HSE06 on r2SCAN geometries gives a Ga atom (bonded to 4 O at 1.82 to 1.85 Å) in amorphous Ga-Zn-O with Ga:Zn = 5:1 (defect-free, quenched sample 1) (remark: such values missed their lab check; a learned potential made the glass) a C_Q(⁷¹Ga) of 17.5 MHz.
DFT-r2SCAN predicts that a Ga atom (bonded to 4 O; 2.51 Å from the defect) at interstitial H (charge -1; as H on metal; nearest metals Ga at 1.5 Å, Ga at 2.5 Å, In at 2.6 Å, In at 3.0 Å and In at 3.1 Å) in amorphous InGaZnO_x (In/Ga/Zn molar ratio 2/2/1) (remark: such values missed their lab check; a learned potential made the glass; usually not the lowest form at this charge; includes a lasting rearrangement of the glass; the sign means little, as η is near 1) has a C_Q(⁷¹Ga) of 15.2 MHz and a η (EFG) of 0.98.
DFT-r2SCAN gives a Ga atom (bonded to 4 O; 2.98 Å from the defect) at interstitial H (charge -1; as a hydroxyl; nearest metals In at 2.4 Å, Ga at 2.5 Å, In at 2.5 Å, In at 2.7 Å and Ga at 3.0 Å) in amorphous In-Ga-O with In:Ga = 1:1 (remark: such values missed their lab check; a learned potential made the glass; metals trap two of the electrons, and in HSE06 such forms are almost never as stable as charge +1; includes a lasting rearrangement of the glass) a C_Q(⁷¹Ga) of -13.3 MHz and a η (EFG) of 0.52.
r2SCAN with semicore states predicts that a Ga atom (bonded to 4 O at 1.84 to 1.91 Å) in amorphous InGaZnO4 (cooled at 270 K/ps) (defect-free, quenched sample 3) (remark: such values missed their lab check; a learned potential made the glass) has a C_Q(⁷¹Ga) of 15.2 MHz.
HSE06 on r2SCAN geometries gives a Ga atom (bonded to 5 O; 2.65 Å from the defect) at an O vacancy holding one H (charge -1; as H on metal; the missing O was bonded to 4 Ga; nearest metals Ga at 1.2 Å, Ga at 1.5 Å, Ga at 3.2 Å, Ga at 3.4 Å and Ga at 3.4 Å) in Ga₂O₃ with an amorphous structure (remark: such values missed their lab check; a learned potential made the glass; metals trap two of the electrons, and in HSE06 such forms are almost never as stable as charge +1) a C_Q(⁷¹Ga) of 23.3 MHz.
DFT-r2SCAN gives a Ga atom (bonded to 4 O; 2.42 Å from the defect) at an O vacancy holding two H (charge +2; as one H on metal and a hydroxyl; the missing O was bonded to 1 In and 2 Ga; nearest metals Ga at 1.6 Å, Ga at 2.0 Å, In at 2.6 Å, Ga at 3.2 Å and Ga at 3.3 Å) in amorphous In-Ga-Zn oxide (In:Ga:Zn = 1:4:1) (remark: such values missed their lab check; a learned potential made the glass) a C_Q(⁷¹Ga) of 11.7 MHz and a η (EFG) of 0.21.
DFT-r2SCAN predicts that a Ga atom (bonded to 5 O; 3.59 Å from the defect) at an O vacancy (charge +2; the missing O was bonded to 1 In, 1 Ga and 1 Zn; nearest metals Zn at 2.0 Å, Ga at 2.5 Å, In at 2.5 Å, Zn at 3.2 Å and Ga at 3.6 Å) in amorphous In-Ga-Zn oxide (In:Ga:Zn = 4:2:3) (remark: such values missed their lab check; a learned potential made the glass) has a C_Q(⁷¹Ga) of 19.5 MHz and a η (EFG) of 0.62.
DFT-r2SCAN predicts that a Ga atom (bonded to 4 O at 1.80 to 1.86 Å) in amorphous In-Ga-Zn oxide (In:Ga:Zn = 1:3:2) (defect-free, quenched sample 5) (remark: such values missed their lab check; a learned potential made the glass) has a C_Q(⁷¹Ga) of -13.5 MHz and a η (EFG) of 0.86.
LAK on r2SCAN geometries predicts that a Ga atom (bonded to 4 O at 1.83 to 1.91 Å) (the lower in coupling of 2 such) in amorphous InGaZnO_x (In/Ga/Zn molar ratio 1/2/1) (defect-free, quenched sample 3) (remark: such values missed their lab check; a learned potential made the glass) has a C_Q(⁷¹Ga) of 19.2 MHz.
LAK on r2SCAN geometries predicts that a Ga atom (bonded to 4 O; 2.81 Å from the defect) at an O vacancy holding one H (charge -1; as H on metal; the missing O was bonded to 1 In and 2 Ga; nearest metals Ga at 1.8 Å, Ga at 1.8 Å, In at 2.1 Å, Ga at 3.6 Å and Ga at 3.6 Å) in amorphous InGaZnO_x (In/Ga/Zn molar ratio 2/3/1) (remark: such values missed their lab check; a learned potential made the glass; it may ionize in a larger cell; metals trap two of the electrons, and in HSE06 such forms are almost never as stable as charge +1) has a C_Q(⁷¹Ga) of 12.9 MHz.
DFT-r2SCAN predicts that a Ga atom (with a share of the trapped electrons; neighbours O at 1.89, 1.97 and 2.01 Å; nearest metal Zn at 2.45 Å; 1.55 Å from the defect) at an O vacancy (charge 0; the missing O was bonded to 1 Ga and 3 Zn; nearest metals Zn at 1.5 Å, Ga at 1.6 Å, Zn at 2.2 Å, Zn at 2.6 Å and Zn at 2.8 Å) in amorphous InGaZnO_x (In/Ga/Zn molar ratio 1/1/4) (remark: such values missed their lab check; a learned potential made the glass; includes a lasting rearrangement of the glass) has a C_Q(⁷¹Ga) of -33.2 MHz and a η (EFG) of 0.50.
LAK on r2SCAN geometries gives a Ga atom (bonded to 4 O at 1.81 to 1.91 Å) in amorphous Ga-Zn-O with Ga:Zn = 1:1 (defect-free, quenched sample 2) (remark: such values missed their lab check; a learned potential made the glass) a C_Q(⁷¹Ga) of 16.3 MHz.
HSE06 on r2SCAN geometries gives a Ga atom (bonded to 4 O; 3.62 Å from the defect) at an O vacancy holding two H (charge +2; as one H on metal and a hydroxyl; the missing O was bonded to 3 Ga; nearest metals Ga at 1.6 Å, Ga at 2.0 Å, Ga at 2.3 Å, Zn at 3.1 Å and Ga at 3.2 Å) in amorphous Ga-Zn-O with Ga:Zn = 2:1 (remark: such values missed their lab check; a learned potential made the glass) a C_Q(⁷¹Ga) of -10.9 MHz.
LAK on r2SCAN geometries predicts that a Ga atom (bonded to 4 O; 3.45 Å from the defect) at an O vacancy holding one H (charge -1; as H on metal; the missing O was bonded to 1 In, 1 Ga and 2 Zn; nearest metals Zn at 2.1 Å, In at 2.3 Å, Zn at 2.3 Å, Ga at 2.5 Å and Ga at 3.4 Å) in amorphous In-Ga-Zn oxide (In:Ga:Zn = 1:1:2) (remark: such values missed their lab check; a learned potential made the glass; metals trap two of the electrons, and in HSE06 such forms are almost never as stable as charge +1; includes a lasting rearrangement of the glass) has a C_Q(⁷¹Ga) of 28.2 MHz.
LAK on r2SCAN geometries predicts that a Ga atom (bonded to 4 O at 1.79 to 1.87 Å) (the lower in coupling of 2 such) in amorphous InGaZnO_x (In/Ga/Zn molar ratio 2/1/2) (defect-free, quenched sample 4) (remark: such values missed their lab check; a learned potential made the glass) has a C_Q(⁷¹Ga) of -21.2 MHz.